GaAs(110) surface with every top-layer Ga capped by one OH and every top-layer As capped by one H, reaction O-H* + Ti(NMe2)4 → O-Ti(NMe2)3* + HNMe2 (first ligand exchange), 1.35 nm² supercell | r2SCAN+rVV10 | bond distance of the new Ti-O bond in the product state: 1.82 Å
hydroxylated monoclinic ZrO2(-111), with 2.3 terminal OH, 2.3 bridging OH and 2.3 H2O per nm², reaction O-H* + Ti(OiPr)4 → O-Ti(OiPr)3* + iPrOH (first ligand exchange), 1.33 nm² cell | r2SCAN+rVV10 | bond distance of the new Ti-O bond in the product state: 1.78 Å